Calculated properties

We ran PBE+D3 on the (010) orthorhombic Bi1 Cu1 Se1 Te1 surface (Pmc2$_1$) (4.4 Å slab) (remark: doubtful: it includes the strain energy of another functional's geometry) and found that its surface energy σ is 0.3 J/m².